DFT results

compound	system	method	remark	result
gas-phase reaction GaMe2(SiH3) → GaMe2 + SiH3	-	a collision-limit estimate on ωB97M(2)//PBE0-D3(BJ)	not checked against measurements	log10 of an upper bound on the high-pressure rate constant in s⁻¹ at 200 °C -14.5; log10 of an upper bound on the high-pressure rate constant in s⁻¹ at 300 °C -8.9; log10 of an upper bound on the high-pressure rate constant in s⁻¹ at 400 °C -5.0
gas-phase reaction MoCp(CO)2(NO) → Mo(CO)2(NO) + Cp	-	a collision-limit estimate on CCSD(T)//PBE0-D3(BJ)	not checked against measurements; a large T1 diagnostic; the program warned about an electronic state	log10 of an upper bound on the high-pressure rate constant in s⁻¹ at 200 °C -38.5; log10 of an upper bound on the high-pressure rate constant in s⁻¹ at 300 °C -28.1; log10 of an upper bound on the high-pressure rate constant in s⁻¹ at 400 °C -20.8
the gas-phase reaction Cr(hfac)3 → Cr(hfac)2 + hfac	hfac: hexafluoroacetylacetonato	a collision-limit estimate on r2SCAN-D4//PBE0-D3(BJ)	not checked against measurements	log10 of an upper bound on the high-pressure rate constant in s⁻¹ at 200 °C -18.1; log10 of an upper bound on the high-pressure rate constant in s⁻¹ at 300 °C -11.1; log10 of an upper bound on the high-pressure rate constant in s⁻¹ at 400 °C -6.1
gas-phase reaction Ir(hfac)3 → Ir(hfac)2 + hfac	hfac: hexafluoroacetylacetonato	a collision-limit estimate on ωB97M-V//PBE0-D3(BJ)	not checked against measurements	log10 of an upper bound on the high-pressure rate constant in s⁻¹ at 200 °C -14.6; log10 of an upper bound on the high-pressure rate constant in s⁻¹ at 300 °C -8.1; log10 of an upper bound on the high-pressure rate constant in s⁻¹ at 400 °C -3.6
the gas-phase reaction TeMeEt → TeMe + Et	-	a collision-limit estimate on PBE0-D3(BJ)	not checked against measurements; spin-orbit coupling is treated only roughly	log10 of an upper bound on the high-pressure rate constant in s⁻¹ at 200 °C -4.1; log10 of an upper bound on the high-pressure rate constant in s⁻¹ at 300 °C -0.1; log10 of an upper bound on the high-pressure rate constant in s⁻¹ at 400 °C 2.6
gas-phase reaction Mo(C2Me2)(CO)5 → Mo(CO)5 + butyne	C2Me2: 2-butyne, butyne: 2-butyne	a collision-limit estimate on ωB97M-V//PBE0-D3(BJ)	not checked against measurements	log10 of an upper bound on the high-pressure rate constant in s⁻¹ at 200 °C 6.5; log10 of an upper bound on the high-pressure rate constant in s⁻¹ at 300 °C 8.5; log10 of an upper bound on the high-pressure rate constant in s⁻¹ at 400 °C 9.9
gas-phase reaction SiMe3Br → SiMe2Br + Me	-	a collision-limit estimate on PBE0-D3(BJ)	not checked against measurements	log10 of an upper bound on the high-pressure rate constant in s⁻¹ at 200 °C -21.9; log10 of an upper bound on the high-pressure rate constant in s⁻¹ at 300 °C -14.8; log10 of an upper bound on the high-pressure rate constant in s⁻¹ at 400 °C -9.8
gas-phase reaction Ga(NMe2)(OiPr)2 → Ga(OiPr)2 + NMe2	-	a collision-limit estimate on r2SCAN-D4//PBE0-D3(BJ)	not checked against measurements	log10 of an upper bound on the high-pressure rate constant in s⁻¹ at 200 °C -10.4; log10 of an upper bound on the high-pressure rate constant in s⁻¹ at 300 °C -5.2; log10 of an upper bound on the high-pressure rate constant in s⁻¹ at 400 °C -1.6
gas-phase reaction [GaH2(NH2)]2 → 2 GaH2(NH2)	-	a collision-limit estimate on CCSD(T)//PBE0-D3(BJ)	not checked against measurements	log10 of an upper bound on the high-pressure rate constant in s⁻¹ at 200 °C -1.9; log10 of an upper bound on the high-pressure rate constant in s⁻¹ at 300 °C 1.8; log10 of an upper bound on the high-pressure rate constant in s⁻¹ at 400 °C 4.4
gas-phase reaction Ta(OEt)5 → Ta(OEt)4 + OEt	-	a collision-limit estimate on ωB97M-V//PBE0-D3(BJ)	not checked against measurements	log10 of an upper bound on the high-pressure rate constant in s⁻¹ at 200 °C -25.9; log10 of an upper bound on the high-pressure rate constant in s⁻¹ at 300 °C -17.6; log10 of an upper bound on the high-pressure rate constant in s⁻¹ at 400 °C -11.8
gas-phase reaction [GaCl2(OMe)]2 → 2 GaCl2(OMe)	-	a collision-limit estimate on ωB97M-V//PBE0-D3(BJ)	not checked against measurements	log10 of an upper bound on the high-pressure rate constant in s⁻¹ at 200 °C -4.3; log10 of an upper bound on the high-pressure rate constant in s⁻¹ at 300 °C 0.0; log10 of an upper bound on the high-pressure rate constant in s⁻¹ at 400 °C 3.0
the gas-phase reaction MoF5(NHtBu) → MoF5 + NHtBu	-	a collision-limit estimate on r2SCAN-D4//PBE0-D3(BJ)	not checked against measurements	log10 of an upper bound on the high-pressure rate constant in s⁻¹ at 200 °C -4.8; log10 of an upper bound on the high-pressure rate constant in s⁻¹ at 300 °C -0.3; log10 of an upper bound on the high-pressure rate constant in s⁻¹ at 400 °C 2.8
the gas-phase reaction SnHCl3 → SnHCl2 + Cl	-	a collision-limit estimate on ωB97M-V//PBE0-D3(BJ)	not checked against measurements	log10 of an upper bound on the high-pressure rate constant in s⁻¹ at 200 °C -23.0; log10 of an upper bound on the high-pressure rate constant in s⁻¹ at 300 °C -16.0; log10 of an upper bound on the high-pressure rate constant in s⁻¹ at 400 °C -11.0
gas-phase reaction SnH3(OtBu) → SnH2(OtBu) + H	-	a collision-limit estimate on r2SCAN-D4//PBE0-D3(BJ)	not checked against measurements	log10 of an upper bound on the high-pressure rate constant in s⁻¹ at 200 °C -15.6; log10 of an upper bound on the high-pressure rate constant in s⁻¹ at 300 °C -10.0; log10 of an upper bound on the high-pressure rate constant in s⁻¹ at 400 °C -6.0
gas-phase reaction CH3I → CH2I + H	-	a collision-limit estimate on r2SCAN-D4//PBE0-D3(BJ)	not checked against measurements	log10 of an upper bound on the high-pressure rate constant in s⁻¹ at 200 °C -26.9; log10 of an upper bound on the high-pressure rate constant in s⁻¹ at 300 °C -19.2; log10 of an upper bound on the high-pressure rate constant in s⁻¹ at 400 °C -13.7
the gas-phase reaction CoCp(CO)(thf) → CoCp(CO) + THF	thf: tetrahydrofuran	a collision-limit estimate on ωB97M-V//PBE0-D3(BJ)	not checked against measurements; a ground state's spin is unsure	log10 of an upper bound on the high-pressure rate constant in s⁻¹ at 200 °C 12.9
gas-phase reaction HfI3 → HfI2 + I	-	a collision-limit estimate on r2SCAN-D4//PBE0-D3(BJ)	not checked against measurements	log10 of an upper bound on the high-pressure rate constant in s⁻¹ at 200 °C -25.0; log10 of an upper bound on the high-pressure rate constant in s⁻¹ at 300 °C -17.9; log10 of an upper bound on the high-pressure rate constant in s⁻¹ at 400 °C -12.9
gas-phase reaction In(acnac) → In + acnac	acnac: 4-methylamino-3-penten-2-onato	a collision-limit estimate on r2SCAN-D4//PBE0-D3(BJ)	not checked against measurements; spin-orbit coupling is treated only roughly	log10 of an upper bound on the high-pressure rate constant in s⁻¹ at 200 °C -20.6; log10 of an upper bound on the high-pressure rate constant in s⁻¹ at 300 °C -14.1; log10 of an upper bound on the high-pressure rate constant in s⁻¹ at 400 °C -9.5
gas-phase reaction MoO2Cl2(NCMe) → MoO2Cl2 + MeCN	NCMe: acetonitrile	a collision-limit estimate on ωB97M-V//PBE0-D3(BJ)	not checked against measurements; at the collision or kT/h limit	log10 of an upper bound on the high-pressure rate constant in s⁻¹ at 200 °C 13.0
gas-phase reaction InMe2(tBu) → InMe2 + tBu	-	a collision-limit estimate on ωB97M(2)//PBE0-D3(BJ)	not checked against measurements	log10 of an upper bound on the high-pressure rate constant in s⁻¹ at 200 °C -5.5; log10 of an upper bound on the high-pressure rate constant in s⁻¹ at 300 °C -1.2; log10 of an upper bound on the high-pressure rate constant in s⁻¹ at 400 °C 1.8
gas-phase reaction InH2Br → InH2 + Br	-	a collision-limit estimate on CCSD(T)//PBE0-D3(BJ)	not checked against measurements	log10 of an upper bound on the high-pressure rate constant in s⁻¹ at 200 °C -23.5; log10 of an upper bound on the high-pressure rate constant in s⁻¹ at 300 °C -16.6; log10 of an upper bound on the high-pressure rate constant in s⁻¹ at 400 °C -11.8
gas-phase reaction WOCl4(SMe2) → WOCl4 + Me2S	-	a collision-limit estimate on ωB97M-V//PBE0-D3(BJ)	not checked against measurements	log10 of an upper bound on the high-pressure rate constant in s⁻¹ at 200 °C 10.4; log10 of an upper bound on the high-pressure rate constant in s⁻¹ at 300 °C 11.7; log10 of an upper bound on the high-pressure rate constant in s⁻¹ at 400 °C 12.7
the gas-phase reaction Pb(NH2)4 → Pb(NH2)3 + NH2	-	a collision-limit estimate on PBE0-D3(BJ)	not checked against measurements	log10 of an upper bound on the high-pressure rate constant in s⁻¹ at 200 °C -2.2; log10 of an upper bound on the high-pressure rate constant in s⁻¹ at 300 °C 1.4; log10 of an upper bound on the high-pressure rate constant in s⁻¹ at 400 °C 3.9
gas-phase reaction GeEt4 → GeEt3 + Et	-	a collision-limit estimate on ωB97M-V//PBE0-D3(BJ)	not checked against measurements	log10 of an upper bound on the high-pressure rate constant in s⁻¹ at 200 °C -14.5; log10 of an upper bound on the high-pressure rate constant in s⁻¹ at 300 °C -8.3; log10 of an upper bound on the high-pressure rate constant in s⁻¹ at 400 °C -4.0
the gas-phase reaction TaCl4(OEt) → TaCl4 + OEt	-	a collision-limit estimate on r2SCAN-D4//PBE0-D3(BJ)	not checked against measurements	log10 of an upper bound on the high-pressure rate constant in s⁻¹ at 200 °C -22.5; log10 of an upper bound on the high-pressure rate constant in s⁻¹ at 300 °C -15.1; log10 of an upper bound on the high-pressure rate constant in s⁻¹ at 400 °C -10.0
gas-phase reaction Ti(NiPr2)4 → Ti(NiPr2)3 + NiPr2	-	a collision-limit estimate on ωB97M-V//PBE0-D3(BJ)	not checked against measurements	log10 of an upper bound on the high-pressure rate constant in s⁻¹ at 200 °C -2.0; log10 of an upper bound on the high-pressure rate constant in s⁻¹ at 300 °C 2.3; log10 of an upper bound on the high-pressure rate constant in s⁻¹ at 400 °C 5.3
gas-phase reaction MoF5Cl → MoF5 + Cl	-	a collision-limit estimate on ωB97M(2)//PBE0-D3(BJ)	not checked against measurements	log10 of an upper bound on the high-pressure rate constant in s⁻¹ at 200 °C -4.7; log10 of an upper bound on the high-pressure rate constant in s⁻¹ at 300 °C -0.8; log10 of an upper bound on the high-pressure rate constant in s⁻¹ at 400 °C 1.9
gas-phase reaction [GaMe2F]2 → 2 GaMe2F	-	a collision-limit estimate on r2SCAN-D4//PBE0-D3(BJ)	not checked against measurements	log10 of an upper bound on the high-pressure rate constant in s⁻¹ at 200 °C 1.5; log10 of an upper bound on the high-pressure rate constant in s⁻¹ at 300 °C 4.6; log10 of an upper bound on the high-pressure rate constant in s⁻¹ at 400 °C 6.8
gas-phase reaction Ni(acac)2 → Ni(acac) + acac	acac: acetylacetonato	a collision-limit estimate on r2SCAN-D4//PBE0-D3(BJ)	not checked against measurements; a ground state's spin is unsure; the program warned about an electronic state	log10 of an upper bound on the high-pressure rate constant in s⁻¹ at 200 °C -21.8; log10 of an upper bound on the high-pressure rate constant in s⁻¹ at 300 °C -14.2; log10 of an upper bound on the high-pressure rate constant in s⁻¹ at 400 °C -8.8
gas-phase reaction PtBr → Pt + Br	-	a collision-limit estimate on CCSD(T)//PBE0-D3(BJ)	not checked against measurements; spin-orbit coupling is treated only roughly; a ground state's spin is unsure; the program warned about an electronic state	log10 of an upper bound on the high-pressure rate constant in s⁻¹ at 200 °C -12.5; log10 of an upper bound on the high-pressure rate constant in s⁻¹ at 300 °C -7.8; log10 of an upper bound on the high-pressure rate constant in s⁻¹ at 400 °C -4.4
gas-phase reaction AlCl2(OH) → AlCl2 + OH	-	a collision-limit estimate on ωB97M-V//PBE0-D3(BJ)	not checked against measurements	log10 of an upper bound on the high-pressure rate constant in s⁻¹ at 200 °C -40.9; log10 of an upper bound on the high-pressure rate constant in s⁻¹ at 300 °C -30.7; log10 of an upper bound on the high-pressure rate constant in s⁻¹ at 400 °C -23.6
the gas-phase reaction P(SiMe3)3 → P(SiMe3)2 + SiMe3	-	a collision-limit estimate on r2SCAN-D4//PBE0-D3(BJ)	not checked against measurements	log10 of an upper bound on the high-pressure rate constant in s⁻¹ at 200 °C -13.3; log10 of an upper bound on the high-pressure rate constant in s⁻¹ at 300 °C -7.3; log10 of an upper bound on the high-pressure rate constant in s⁻¹ at 400 °C -3.2